Computed values

gas-phase dissociation NbCl4(NEtMe)⁺ → NbCl4⁺ + NEtMe
functional: ωB97M-V//ωB97X-D3(BJ)
remark: not checked against measurements; the ion is at best metastable
dissociation energy at 0 K: 1.88 eV

the reaction Rh(hfac)* → Rh(CF3C(O)CC(CF3)O)* + H* on Rh(100), hfac: hexafluoroacetylacetonate
functional: rev-vdW-DF2
remark: this method puts whole depositions too far uphill; a bond is so stretched that an adsorbate may be little more than its pieces; a ligand is bound by another atom than usual
reaction energy at infinite separation of the adsorbed species: -0.14 eV

glassy InGaZnO$_{4}$, In atom (neighbours O at 2.08, 2.10, 2.23, 2.26 and 2.28 Å; nearest metal Zn at 3.03 Å; 6.22 Å from the defect) at an O vacancy holding one H (charge 0; as H on metal; the missing O was bonded to 1 Ga and 2 Zn; nearest metals Ga at 1.9 Å, Zn at 1.9 Å, Zn at 2.2 Å, Zn at 3.4 Å and Ga at 3.8 Å)
functional: r2SCAN
remark: not checked against measurements; a learned potential made the glass; it may ionize in a larger cell; this method's Ga and In couplings were 30 to 70% too small in two measured radicals; the isotropic part lacks core polarization; this form is never the stable one in HSE06
Fermi contact term for ¹¹⁵In: 91.9 MHz
principal value of A(¹¹⁵In) with the smallest magnitude: 91.5 MHz
principal ¹¹⁵In hyperfine coupling constant of intermediate magnitude: 91.6 MHz
¹¹⁵In hyperfine coupling tensor principal component (largest in magnitude): 92.6 MHz

corundum (Al$_{2}$O$_{3}$), nitrogen substituting for oxygen, net spin 1 μB at charge 0 and 0 μB at charge -1
functional: DD-r2SCAN
remark: such values missed their lab check
full width at half maximum of the emission band at 0 K for electron capture at charge 0: 0.82 eV
free-to-bound emission linewidth at 0 K (hole capture in charge state -1): 0.82 eV

reaction Ni(dmap)* + H* → Ni* + Hdmap* on Al-terminated Ni2Al3(10-11), Hdmap: 1-dimethylamino-2-propanol, dmap: 1-dimethylamino-2-propoxide
functional: optB88-vdW//rev-vdW-DF2
remark: the same calculation in rev-vdW-DF2 missed its lab check; the saddle is only one stage's, and another may be higher; DFT didn't follow the whole path
reaction barrier referenced to the separately adsorbed reactants: 2.31 eV

HfZrO$_{4}$ (Pc, no. 7), nitrogen substituting for oxygen paired with carbon substituting for oxygen, polar orthorhombic phase, Hf and Zr in alternate (001) planes, charge 0, spin 1/2, on the O site with 2 Hf and 2 Zr at a mean 2.19 Å and the O site with 2 Hf and 2 Zr at a mean 2.19 Å, about C1 symmetry, nucleus: O with 2 Zr at 2.03 to 2.18 Å and 1 Hf at 2.10 Å, 2.73 Å from the atom with the most spin
functional: r2SCAN on HSE06 geometries
remark: in a test radical the isotropic part was over 25% off the all-electron value
isotropic ¹⁷O HFCC: -10.7 MHz
¹⁷O dipolar hyperfine coupling T (A∥ = a$_{iso}$ + 2T): -4.30 MHz

glassy In$_{2}$O$_{3}$, O atom (bonded to 4 In at 2.10 to 2.28 Å), defect-free, quenched sample 7
functional: HSE06 on r2SCAN geometries
remark: such values missed their lab check; a learned potential made the glass
C_Q(¹⁷O): -1.84 MHz

Si(100)-(2×1), with one Cl on each dimer atom, etch step (*Si)2(*SiCl)Si• + Cl2(g) → (*Si)2(*SiCl)SiCl + Cl(g) (the dangling bond taking Cl from Cl2), 1.18 nm² cell
functional: rev-vdW-DF2//r2SCAN+rVV10
remark: not checked against measurements; without the halogen atom's spin-orbit coupling
adsorption energy ΔE$_{ads}$ of the unreacted species (more negative = more strongly bound): -0.34 eV
net energy change from isolated reactants to isolated products: -1.39 eV